Simulation summary

When the Hf-Ge pair ($\mathrm{Hf_{Si}}$–$\mathrm{Ge_{Si}}$) in β-trisilicon tetranitride (charge -1, spin 1/2, about C1 symmetry, nucleus: N with 3 Si at 1.72 to 1.76 Å, 3.18 Å from the atom with the most spin) is calculated with HSE06 (remark: this charge is never the stable one), the a$_{iso}$(¹⁴N) is 34.1 MHz, the nitrogen-14 anisotropic hyperfine parameter (A∥ − a)/2 is 1.81 MHz, the ¹⁴N nuclear quadrupole coupling constant is -2.09 MHz, the asymmetry parameter η is 0.25, the spin density integrated over the atom's Voronoi cell is 0.064 electrons and the N$_{s}$↑ − N$_{s}$↓ in the atom's PAW sphere is 0.010 electrons.

When the vacancy-Ga pair ($\mathrm{Vac_{O}}$–$\mathrm{Ga_{Zn}}$) in wurtzite zinc monoxide (space group P6$_{3}$mc, No. 186) (net spin moment: 0 μB for charge +3, 1 μB for charge +2, metastable defect configuration for charge +2) is calculated with HISS (remark: one charge is never the lowest (negative U); the pair isn't bound at some charges; from an extrapolated curve; such values missed their lab check), the relaxation energy in charge state +2, from the equilibrium geometry of charge state +3 is 1.09 eV and the Huang–Rhys factor S for relaxation in charge state +2 from the geometry of charge state +3 is 55.

When Si substituting for Zn ($\mathrm{Si_{Zn}}$) in cubic zinc monoselenide (charge state +2, free-carrier scattering neglected, defect concentration 1 × 10²⁰ cm⁻³) is calculated with PBEsol (partly with r2SCAN force constants) + T-matrix and Boltzmann transport (remark: the same calculation in r2SCAN missed its lab check on dopants that give free carriers; the defect's scattering is probably a little low), the κ$_{L}$ reduction at 300 K is 21 % and the 300 K thermal resistivity rise due to defects is 15 m K/kW.

When the reaction Rh(C2H4)2(acac)* → Rh(C2H4)(acac)* + C2H4* on Rh(111) precovered with 10.2 Si per nm² (1.57 nm² cell, acac: acetylacetonate) is calculated with RPBE//rev-vdW-DF2 (remark: no saddle was found on the path; further bonds break past the saddle), the highest energy on the proposed pathway, relative to the vapor-phase reactant is -1.22 eV.

When the band of the antisymmetric N-H stretch of NH2 bonded to two Ru (2 modes per cell) at the reacting site after the step N2H4 → NH2* + NH2* (N2H4 dissociates at its N-N bond) on bare Ru(0001) (1.0 nm² cell) is calculated with r2SCAN+rVV10 (remark: the product may have lower forms), the bond length averaged over the stretching bonds is 1.017 Å and the Cartesian interatomic force constant along the bond is 39.8 eV/Å².

We ran RPBE at r2SCAN's lattice on the O-Si pair ($\mathrm{O_{i}}$–$\mathrm{Si_{Al}}$) in alpha-aluminum(III) oxide (charge state +1, C1 symmetry) and found that its average distance between the defect Si atom and 2 neighboring O atoms is 1.689 Å and its bond length r(O–O) in the defect center is 1.424 Å.

When solid Er(C5H4SiMe3)3 (C5H4SiMe3 has SMILES C[Si](C)(C)c1cc[cH-]c1) (molecular crystal, space group Pbca, 8 formula units per primitive cell, an ordered model of a disordered crystal) is calculated with r2SCAN+rVV10//rev-vdW-DF2 (remark: the same calculation in rev-vdW-DF2 missed its lab check on differences between like compounds), the ΔE$_{sub}$ (static, no vibrations) is 154.9 kJ mol⁻¹ and the ΔH$_{subl}$ at 298 K (est., static energy less 2RT) is 149.9 kJ mol⁻¹.

We ran r2SCAN+rVV10 with HSE06 band edges on P at an interstitial site ($\mathrm{P_{i}}$) in rhombohedral dibismuth triselenide (under the most favourable growth conditions for the dopant, Δμ_P = 0 eV relative to the elemental phase) (remark: a lower state may be missing; not checked against measurements) and found that its formation energy ΔE$_{f}$ with the Fermi level at the center of the bandgap is 1.51 eV.

We ran PBE0-D3(BJ)/SMD//B3LYP-D4 with no outer waters on the aqueous conversion of [Cu(C6H6NO6)(H2O)2]⁻ (octahedral, doublet, ligand bound by 1 amine N and 3 carboxyl O) to [Cu(C6H6NO6)(H2O)]⁻ (trigonal bipyramidal, doublet, ligand bound by 1 amine N and 3 carboxyl O) (balanced by liquid water; ligand, in any protonation state: nitrilotriacetate) (remark: not checked against measurements) and found that its ΔG° at 25 °C is -9.3 kJ mol⁻¹.

We ran rev-vdW-DF2 on r2SCAN+rVV10 geometries on the reaction Si-H + CH3OH → Si-OCH3 + H2 of one molecule with one Si-H bond in amorphous H$_{12}$Si$_{108}$ (a-Si:H, 10 at.% H) (for a typical Si–H bond of 1.5 Å, d(Si–H) = 1.50 Å and d(Si–Si) = 2.38, 2.39, 2.41 Å at the attacked Si, departing H coordinated to 1 Si) (remark: not checked against measurements; a learned potential made the glass; some cells of the glass have a lower form) and found that its E(pre-reaction complex) − E(empty glass) − E(free molecule) is -0.13 eV.

When one impact of a neutral 25 eV Kr atom on clean ($\bar{1}$11) surface of monoclinic HfO$_{2}$ (along the surface normal, aiming point 0.1 Å from the uppermost Hf atom, trajectory missing O at the top by 1.69 Å and Hf 0.9 Å below the top by 0.10 Å, 0 K slab) is calculated with r2SCAN molecular dynamics (remark: not checked against measurements; the total energy wasn't well conserved; one trajectory, not a mean), the Kr kinetic energy after reflection is 5.41 eV and the fraction of incident energy retained by the reflected Kr is 21.6 %.

We ran HSE06 ΔSCF on r2SCAN geometries on the Li-In pair ($\mathrm{Li_{Ga}}$–$\mathrm{In_{Ga}}$) in β-gallium sesquioxide (space group C2/m, No. 12) (charge -2, on the Ga site with 6 O at 1.94 to 2.07 Å, atom: Li with 6 O at 1.97 to 2.29 Å, part of the defect) (remark: such values missed their lab check, which had only other elements) and found that its Li 1s XPS chemical shift vs. Li on the Ga site (q = -2) is 0.02 eV.

When the elementary step Mo(NH$_{2}$)(PF$_{3}$)$_{4}$* → Mo(PF$_{3}$)$_{4}$* + NH$_{2}$* on the Mo/N termination of β-Mo$_{2}$N(001) is calculated with rev-vdW-DF2 (remark: this method puts whole depositions too far uphill), the surface reaction energy ΔE, each adsorbate in its own cell is -0.11 eV.

When oxygen vacancy in amorphous Ga–Sn–Zn–O (Ga:Sn:Zn = 1:2:4) is calculated with HSE06 (relaxed in HSE06) (remark: a learned potential made the glass; probably too shallow; leaves out levels buried in the valence band; some of its traps are shallow in r2SCAN, and may ionise in a larger cell), the σ$_{sites}$ of the occupied KS defect level, charge 0 is 0.31 eV.

We ran r2SCAN on As on O's site in monoclinic ZrO2 (space group P21/c) (on the O site with 3 Zr neighbours at a mean 2.09 Å, net spin 1 μB at charge +6 and 0 μB at charge +5, in a metastable form at charge +5) (remark: it has rearranged away from the named sites; one charge is never the lowest (negative U); an unsure charge correction; such values missed their lab check) and found that its effective vibrational energy ħΩ of the charge +6 state along the +6/+5 configuration coordinate is 25 meV, its relaxation energy in charge state +5, from the equilibrium geometry of charge state +6 is 1.41 eV, its Huang–Rhys factor S for relaxation in charge state +5 from the geometry of charge state +6 is 44, its effective vibrational energy ħΩ of the charge +5 state along the +6/+5 configuration coordinate is 28 meV and its emission FWHM at 0 K for electron capture in charge state +6 is 0.55 eV.

We ran PBEsol ΔSCF on r2SCAN+rVV10 geometries on a Cl atom (in Cl3Nb; bonded to Nb, and to Ru of the surface) of reacted NbCl5 (split into Cl3Nb (on Al and Ru) and 2 × Cl (on Al and Ru)) on clean RuAl(110) (surface concentration Γ = 1.00 nm⁻²) (remark: not checked against measurements; other products may be lower) and found that its ΔE$_{B}$(Cl 2p3/2) + Φ(adsorbate-free surface), relative to the average over 5 Cl bonded to Nb in gaseous NbCl$_{5}$ is -2.19 eV.

We ran PBEsol on a single Zn adatom on clean GaN(10$\bar{1}$0) (before reaction with the surface) (remark: the same calculation in r2SCAN+rVV10 missed its lab check) and found that its energy required to remove the adatom from the surface to vacuum as a free atom is 1.03 eV.

We ran r2SCAN on F substituting for O ($\mathrm{F_{O}}$) in MgZnO$_{2}$ (space group Pmc2$_{1}$, No. 26) (ordered alloy, Wyckoff position 2a, neighbors: 2 Mg + 2 Zn, mean distance 1.98 Å) and found that its QTAIM charge of the F atom with the defect in the +1 charge state is -0.90 e.

We ran HSE06 on interstitial boron near the interface of SiO$_{2}$ on Si$_{3}$N$_{4}$ (1.1 Å into the amorphous Si3N4 from interface 2, bonded to 1 N + 2 O at charge +3, bonded to 1 N + 1 O + 1 Si at charge -1) (remark: one site in one model) and found that its net magnetic moment (spin only) in charge state 0 is 1 μB, its minimum bond length at the B atom (B–O bond), charge state 0 is 1.355 Å, its IAO atomic charge of B for the defect in charge state 0 is -0.03 e and its max. Hirshfeld spin per atom (Si, q = 0) is 0.31 μB.

We ran HISS on Zn substituting for Ti ($\mathrm{Zn_{Ti}}$) in anatase titanium(IV) oxide (spin magnetic moments of 1 and 0 μB in charge states -1 and -2, respectively) (remark: one charge is never the lowest (negative U); this method missed its lab check) and found that its transition level ε(-/2-) measured from the VBM is 1.64 eV and its transition level ε(-/2-) measured down from the CBM is 2.82 eV.

We ran CCSD(T)//ωB97X-D3(BJ) on the gas-phase dissociative electron attachment e⁻ + SiCl3(NEt2) → SiCl3 + NEt2⁻ (remark: not checked against measurements) and found that its 0 K thermochemical threshold energy is 3.53 eV.

When the N-Ga pair ($\mathrm{N_{O}}$–$\mathrm{Ga_{Ge}}$) in rutile germanium(IV) oxide (space group P4$_{2}$/mnm, No. 136) (ground-state configuration in each charge state) is calculated with DD-r2SCAN (remark: depends on the cell's size; not checked against measurements), the lowest eigenvalue of the elastic dipole tensor in charge state +4, with the Fermi level at the VBM (positive for lattice expansion) is 18.6 eV, the middle of the three eigenvalues of the elastic dipole P, charge state q = +4, Fermi level pinned at the VBM, P > 0 for expansion is 26.2 eV and the largest principal value of the elastic dipole tensor in charge state +4 with the Fermi level at the VBM (positive for lattice expansion) is 39.0 eV.

We ran HSE06 on the H-F pair ($\mathrm{H_{i}}$–$\mathrm{F_{O}}$) in zirconium(IV) silicate (ZrSiO$_{4}$) (space group I4$_{1}$/amd, No. 141) (charge -1, spin 1/2, about C1 symmetry, nucleus: O with 1 Si at 1.61 Å and 2 Zr at 2.19 Å, 2.19 Å from the atom with the most spin, the lower in isotropic coupling's size of 2 such) (remark: the sign means little, as η is near 1) and found that its ¹⁷O quadrupole coupling constant is -2.80 MHz and its asymmetry parameter η is 0.93.

We ran HSE06 ΔSCF on a Zn atom (bonded to 3 O at 1.86 to 1.91 Å; 3.0 Å from the defect's centre; 1.6 Å into the amorphous InGaZn4O7 from the interface) at an O vacancy with added S (charge +6; 0.9 Å into the amorphous Al2O3 from the interface) in a stack of a-Al$_{2}$O$_{3}$/a-InGaZn$_{4}$O$_{7}$ stack (remark: atoms' shifts narrowly missed their lab check; one small model of the interface; includes a wider rearrangement of the stack; an unsure alignment; atoms move off their sites; the passivant doesn't stay bonded at the defect) and found that its ΔE$_{B}$(Zn 2p) referenced to the average line position inside the a-InGaZn$_{4}$O$_{7}$ layer without the defect is 1.72 eV.

When one He atom on free-standing graphene with a divacancy rebuilt as three pentagons and three heptagons is calculated with transition-state theory on rev-vdW-DF2 on r2SCAN+rVV10 geometries (remark: not checked against measurements; rough, by a factor of ten or more; no tunnelling), the log10(rate/s⁻¹) for single-pore barrier crossing from the gas (p = 1 bar, T = 25 °C) is -76.6 and the log10(rate/s⁻¹) for single-pore barrier crossing from the gas (p = 1 bar, T = 400 °C) is -30.3.

When the reaction SiHCl$_{3}$* → SiHCl$_{2}$* + Cl* on Si-terminated NiSi$_{2}$(111) precovered with 7.8 CO per nm² (1.15 nm² surface supercell) is calculated with harmonic transition-state theory on rev-vdW-DF2 (remark: this method missed its lab check on clean surfaces' barriers; the layer has a lower arrangement that the search missed; the surface itself rearranges; counts from the reactant's rearranged layer; the top may be too high, as its layer is in a higher form than the reactant's; the layer is metastable; the barrier may be too low, as DFT didn't follow the whole path), the log10 of the reactive uptake coefficient at 300 °C, excluding site blocking by the layer is -18.4.

We ran PBEsol on Cu segregated to the coincidence interface between Mo(110) and N-terminated wurtzite AlN(000$\bar{1}$) (areal solute density 1/0.84 nm⁻², commensurate 6:5 surface cells, θ = 19.5°, ε(AlN) = 1.4%, -0.6%) (remark: not checked against measurements; an idealized interface, with no sites tried inside the AlN) and found that its energy change on moving the solute from a substitutional site in bulk Mo to the most stable segregation site is -0.81 eV.

We ran HSE06 on r2SCAN geometries on an O atom (bonded to 3 Ga at 1.83 to 2.09 Å) in a-In-Ga-O (cation ratio In:Ga = 1:5) (quenched sample no. 4, free of defects) (remark: such values missed their lab check; a learned potential made the glass; the sign means little, as η is near 1) and found that its ¹⁷O quadrupolar coupling constant C_Q is 5.66 MHz.

When Pd substituting for Si ($\mathrm{Pd_{Si}}$) in 4H-carborundum (4H polytype, charge -1, spin 3/2, on the hexagonal site of Si, about C3v symmetry, nucleus: Pd with 4 C at 2.08 to 2.09 Å, part of the defect and with the most spin) is calculated with PBEsol on HSE06 geometries, the spin density integrated over the atom's Voronoi cell is 0.884 electrons.

We ran HSE06 on r2SCAN geometries on an O atom (bonded to 3 In and 1 Ga at 1.89 to 2.33 Å) in a-In-Ga-O (cation ratio In:Ga = 3:1) (quenched sample no. 7, free of defects) (remark: such values missed their lab check; a learned potential made the glass) and found that its ¹⁷O quadrupolar coupling constant C_Q is -3.28 MHz.

When a free-standing 0.58 nm diameter [100] nanowire of platinum dialuminide (PtAl$_{2}$) (space group Fm$\bar{3}$m, No. 225) (9 atoms/cell, cell formula Al$_{6}$Pt$_{3}$, 300 K, I ∥ wire axis) is calculated with PBEsol + non-self-consistent spin-orbit coupling on rescaled r2SCAN geometries (remark: not checked against measurements; gapped, so only thermal carriers conduct and the value is very unsure), the conductance in the ballistic limit is 0.0055 G₀, the Sharvin conductance per unit area is 0.0016 ×10¹⁵ S/m², the ballistic conductance per unit area normalised by its bulk value is 0.0019 and the conductivity relative to bulk at the same constant relaxation time is 0.0004.

We ran G0W0@ωB97X-D3(BJ)//ωB97X-D3(BJ) on gaseous AlH(NCO) (name: hydrido(isocyanato)aluminium) (remark: not checked against measurements) and found that its binding energy of occupied level 1, counted from the highest, with levels of like energy grouped is 8.5 eV, its binding energy of occupied level 2, counted from the highest, with levels of like energy grouped is 11.4 eV, its binding energy of occupied level 3, counted from the highest, with levels of like energy grouped is 11.7 eV, its binding energy of occupied level 4, counted from the highest, with levels of like energy grouped is 12.6 eV, its binding energy of occupied level 5, counted from the highest, with levels of like energy grouped is 13.3 eV and its binding energy of occupied level 6, counted from the highest, with levels of like energy grouped is 15.9 eV.